Computed values

Calculations on a surface Hf atom (bonded to 5 O and 2 Cl; 2.3 Å below the surface's top heavy atom; one of 3 alike) of chlorinated monoclinic HfO2(-111), with 2.3 terminal Cl and 6.9 bridging Cl per nm² with r2SCAN+rVV10 yield a shortest Hf-O bond distance of 1.98 Å, a longest Hf-O bond distance of 2.31 Å, a shortest Hf-Cl bond distance of 2.42 Å and a longest Hf-Cl bond distance of 2.73 Å.